Task: estimate the LDA result for BTe (space group P-3m1).
Answer: computed smallest direct gap 2.561 eV

Task: estimate the GGA-PBEsol result for GaAl2P2As (space group P3m1) (ε_biax = +2.25% in the (0001) plane).
Answer: energy relative to the unstrained cell 11.16 meV/atom and mean in-plane stress, positive in tension 3.725 GPa

Q: What does HSE06 give for Au3AgZn4 (space group R-3m) (remark: without LO-TO splitting)?
A: The highest zone-center phonon is 156 cm-1.

Task: estimate the r²SCAN result for In2AlGaP3As (space group Cm) (ε_biax = +1% in the (010) plane).
Answer: lowest optical phonon at the zone centre (negative if imaginary) 68.79 cm⁻¹

Task: estimate the r²SCAN result for Mg2PbGeAs4 (space group I-4).
Answer: volume 26.9 Å³/atom

Q: What does LDA give for 2H-aluminum nitride (ε_biax = -1.2% in the (10-10) plane)?
A: The computed band gap is 4.46 eV.
Measurements on unstrained AlN (P63mc) find a band gap of 6.02 eV (298 K, direct).

Task: estimate the optB88-vdW result for TiVMoPt (space group F-43m).
Answer: volume 14.9 Å³/atom

Task: estimate the GGA-PBEsol result for Sr2Li2CoO2S2 (space group I4/mmm) (uniaxial strain ε = +0.75% along [001]).
Answer: volume 15.5 Å³/atom